DFT results

Within r2SCAN+rVV10, the etch step (*N)(*O)2Si(OH) + H2O(g) → (*N)(*O)Si(OH)2 + *OH (H2O breaking the Si-O back bond, with a neighbouring group of the surface as the proton's relay) on amorphous Si₂N₂O with NH₂, OH and NH surface densities of 1.7, 3.4 and 3.4 nm⁻², respectively (at the Si that starts bonded to O at 1.62, O at 1.63, O at 1.63 and N at 1.71 Å, whose 1.63 Å bond breaks, 1.18 nm² cell) (remark: not checked against measurements; one patch of a glass that a learned potential made; one site of one small amorphous model; the surface is metastable, as it has a lower form) is found to have an adsorption energy ΔE_ads of the unreacted species (more negative = more strongly bound) of -0.96 eV and an E(product) − E(separated reactants) at the best site found of -0.34 eV.